Calculated properties

Calculations on the SrCu₄S₃(010) surface in Cmcm (Sr termination above 2 S, from the bulk band edges) with r2SCAN meta-GGA yield an ionization potential of 3.3 eV. Calculations on the CsSmSiS₄(001) surface in P2₁2₁2₁ (Cs termination above S, from the bulk band edges) with HSE06 hybrid DFT (remark: 4f levels left out) yield an ionization potential of 4.4 eV. Calculations on the (11-20) surface of BaGeSi3O9 in P-6c2 (ending in half a plane of Si2O6 over Si, from the bulk band edges) with r2SCAN meta-GGA yield an ionization potential of 8.5 eV. Calculations on the Zn₄P₆N₁₂Se(100) surface in I4̄3m (half a layer of P termination above 2 Zn, from the bulk band edges) with r2SCAN meta-GGA yield an ionization potential of 6.7 eV. With HSE06 hybrid DFT, we obtain for the CsCu₃S₂(101̄3) surface in P3̄m1 (half a layer of CsCu₂ termination above S, from the bulk band edges) an ionization potential of 5.2 eV. Calculations on the hexagonal WSi₂(101̄1) surface in P6₂22 (Si termination above WSi, from the bulk band edges) with HSE06 hybrid DFT yield an ionization potential of 4.6 eV. With HSE06 hybrid DFT, we obtain for the (11-20) surface of Sr6Ni5O15 in R32 (ending in 2 Sr over SrO2, from the bulk band edges) an ionization potential of 4.1 eV. When SnS2 (P-3m1) is measured, the ionisation energy is 6.44 eV (single crystal, 300 K, slight surface contamination, possible band bending, XPS). With HSE06 hybrid DFT, we obtain for the SnS₂(210) surface in Fd3̄m (0.5 S (out of SnS₂) termination above SnS₁.₅ (out of SnS₂) and SnS₂, from the bulk band edges) an ionization potential of 6.9 eV. Calculations on the Sr₃Si₄P₆(001) surface in P2₁/m (2 P termination above Sr, from the bulk band edges) with HSE06 hybrid DFT yield an ionization potential of 4.9 eV. Calculations on the C₈H₁₈Cu₃N₁₂O₆S₂(11̄0) surface in P1̄ (H (out of HN) termination above half a layer of H, N (out of HN) and H, from the bulk band edges) with r2SCAN+rVV10 yield an ionization potential of 5.4 eV. With HSE06 hybrid DFT, we obtain for the PbTi₃O₇(001) surface in P2₁/m (O termination above O and Ti, from the bulk band edges) an ionization potential of 5.8 eV. Calculations on the (001) surface of LaAgOS in P4/nmm (ending in half a plane of Ag over S, from the bulk band edges) with r2SCAN meta-GGA yield an ionization potential of 5.3 eV. Calculations on the CH₃N₅OZn(100) surface in Pbcm (H termination above O, from the bulk band edges) with HSE06 hybrid DFT yield an ionization potential of 5.6 eV. With r2SCAN meta-GGA, we obtain for the MgBeSi₂P₄(110) surface in I4̄ (MgSiP₂ termination above P, from the bulk band edges) an ionization potential of 5.3 eV. Calculations on the Sr₂SnO₄(110) surface in Cmce (O termination above O and Sr, from the bulk band edges) with HSE06 hybrid DFT yield an ionization potential of 6.6 eV. Calculations on the Mg₃Nb₂O₈(201̄) surface in C2/m (Mg₂O₂ termination above O, from the bulk band edges) with HSE06 hybrid DFT yield an ionization potential of 7.1 eV. With HSE06 hybrid DFT, we obtain for the low clinoenstatite MgSiO₃(010) surface (half a layer of O termination above MgO, from the bulk band edges) an ionization potential of 8.5 eV. With HSE06 hybrid DFT, we obtain for the Nb₂VO₆(001) surface in P4₂/mnm (half a layer of VO₂ termination above NbO₂, from the bulk band edges) an ionization potential of 3.9 eV. Calculations on the Ca₅VO₆(131) surface in C2/m (Ca₅VO₆ termination above Ca₅VO₆, from the bulk band edges) with r2SCAN+U yield an ionization potential of 2.2 eV. Calculations on the Y₂MnSe₄(111) surface in Fd3̄m (half a layer of Y termination above Mn, from the bulk band edges) with r2SCAN+rVV10 yield an ionization potential of 5.0 eV. With r2SCAN meta-GGA, we obtain for the CuAl₂AsSe₂(001) surface in I4̄m2 (half a layer of Cu termination above Se, from the bulk band edges) an ionization potential of 4.8 eV. Calculations on the Li₄Sr₃Si₂N₆(111̄) surface in C2/m (Li termination above LiSrN, from the bulk band edges) with HSE06 hybrid DFT yield an ionization potential of 2.9 eV. With HSE06 hybrid DFT, we obtain for the V₃AsTe₃(112̄0) surface in P6₃/m (Te termination above Te, VTe and V, from the bulk band edges) an ionization potential of 5.4 eV. With r2SCAN meta-GGA, we obtain for the (010) surface of Sr2Ta2O7 in Cmc21 (ending in Sr over O, from the bulk band edges) an ionization potential of 6.7 eV.